First-principles data

r²SCAN+rVV10 gives Cd5Se4S (space group R3m) an average volume per atom of 27.7 Å³/atom. r2SCAN predicts that the (10-1) surface of NaCaSiO3(OH) (space group P21) has an electron affinity at the semilocal level of 0.51 eV and a depth of the valence band maximum below the vacuum level in semilocal DFT of 5.76 eV. G0W0 with the Bethe-Salpeter equation (from r²SCAN) predicts that InPS₄ (space group I-4, tetragonal) has a lowest zero-momentum exciton energy EX (G0W0/BSE) of 3.80 eV and a calculated exciton binding energy included in the optical gap of 0.28 eV. r²SCAN+rVV10 predicts that the Ca-Ni-In compound CaNiIn₄ (space group Cmcm, orthorhombic) has a ρ_calc of 7.02 g/cm³, an energy relative to the most stable decomposition products of 13 meV per atom, an energy of cohesion of 3.34 eV atom⁻¹ and an electronic density of states at the Fermi level N(EF) of 0.33 per eV per atom. r²SCAN+rVV10 predicts that the (221) surface of HfZr2Ge2 (space group P4/mbm) has an E_surf of 2.13 J/m2. r2SCAN gives Nb₂SnC MAX phase a modulus of elasticity in shear of 85 GPa and an E-modulus of 220 GPa. When Nb2SnC (P63/mmc) is measured, the Young's modulus is 216 GPa (211 MAX phase). optB86b-vdW gives NdTeSe₂ (space group Cmcm, orthorhombic) an E_f of -1.26 eV atom⁻¹. r²SCAN+rVV10 predicts that the (201) face of lanthanum platinum germanide LaPt₂Ge₂ (space group P4/nmm, tetragonal) has a workfunction of 3.57 eV. r2SCAN gives the (010) surface of ScMg3Au2 (space group Pmc21) (remark: on (010), O next to Mg, H to Au) a r²SCAN co-adsorption energy of adjacent H₂O fragments of -1.91 eV. r²SCAN+U predicts that Ni8ScB15O32 (space group P1) has an average volume per atom of 7.9 Å³/atom. r2SCAN gives the Y-Co compound Y₂Co (space group C2/m, monoclinic) a maximum on-site magnetic moment of 1.31 Bohr magnetons, a Js of 0.00 T, a Fermi-level spin polarization magnitude of 0.00 % and a magnetic energy difference ΔE = E_other − EFM (lowest-energy other order) of -34 meV per magnetic atom. r2SCAN gives the (102) face of Sc-Co-Ir compound Sc₅Co₂Ir (space group I4/mcm, tetragonal) a H adsorption energy (r2SCAN) of -1.11 eV, an energy of adsorption of CH₃ (r²SCAN meta-GGA) of -0.39 eV and a r2SCAN adsorption energy of H relative to that of CH₃ of -0.72 eV. r2SCAN gives Mn6Rh5Al (space group Cmmm) a ρ_calc of 8.75 g/cm³, an energy relative to the most stable decomposition products of 38 meV per atom, an energy of cohesion of 4.69 eV atom⁻¹ and an electronic density of states at the Fermi level N(EF) of 0.44 per eV per atom. r2SCAN predicts that the (001) face of hafnium nitride Hf₃N₂ (space group Immm, orthorhombic) has a workfunction of 3.30 eV. r²SCAN+rVV10, against HSE06's band edges predicts that Ge on As's site in ZnInAsSe (space group R3m) has a trap depth of the deepest defect level, relative to the nearest band edge of 0.23 eV, an acceptor level above the VBM of 0.23 eV, a classical capture barrier of 0.70 eV and an acceptor-related photoluminescence band maximum ħω_max of 0.64 eV. r2SCAN gives the (02-21) face of scandium zirconium nitride Sc₆Zr₂N (space group P-3m1, trigonal) a workfunction of 3.48 eV. r2SCAN predicts that the Sc-Cu compound Sc₂Cu₃ (space group Cmcm, orthorhombic) has a net spin moment of 0.00 μB per atom. r2SCAN gives the Hf-Ga-Al compound Hf₂Ga₃Al (space group Cmmm, orthorhombic) an average volume per atom of 17.2 Å³/atom. r2SCAN predicts that the Eu-Rh compound Eu₃Rh (space group Pnma, orthorhombic) has a bulk modulus B of 31 GPa. r2SCAN gives the copper carbide Cu₃₂C (space group Pm-3m, cubic) (NSP calculation) an average volume per atom of 11.4 Å³/atom. r2SCAN predicts that SrBi2O6 (space group P-31m) has a bulk modulus B of 83 GPa. r2SCAN predicts that FeNi12Sn3 (space group P4/mmm) (remark: the magnetic order is undecided) has a net spin moment of 0.38 μB per atom. r2SCAN predicts that CaCd2 (space group Imma) has an E_f of -0.37 eV atom⁻¹. r2SCAN gives the (102) face of lead lanthanum oxide PbLaO (space group P4/nmm, tetragonal) an E_surf of 0.68 J/m2.